DFT results

transition-state theory on rev-vdW-DF2//r2SCAN+rVV10 (no better than guessing on published processes) predicts that the initial uptake of (1,3-cyclohexadiene)(p-cymene)ruthenium with no inhibitor on adsorbate-free Ru(0001) compared to AlN(0001) with its top-layer Al atoms fully covered by NH$_{2}$ and NH$_{3}$ in a 3:1 ratio (partial pressure of the precursor: 10 Pa) (remark: this method missed its lab check on sticking probabilities; first steps on ideal surfaces, not a film's selectivity; the limits are for a further step that takes 1 s or no time; this approach missed its lab check on selectivity; uptake on AlN is rough; uptake on Ru(0001) may be too high) has a lower bound on log10 of the ratio of uptake rates, Ru(0001) to AlN, at 150 °C of 23.8, a lower bound on log10 of the ratio of uptake rates, Ru(0001) to AlN, at 250 °C of 20.4, a lower bound on log10 of the ratio of uptake rates, Ru(0001) to AlN, at 350 °C of 18.1, an upper bound for the uptake rate on Ru(0001) relative to that on AlN, as log10, at 150 °C of 28.4, an upper bound for the uptake rate on Ru(0001) relative to that on AlN, as log10, at 250 °C of 25.8 and an upper bound for the uptake rate on Ru(0001) relative to that on AlN, as log10, at 350 °C of 22.6.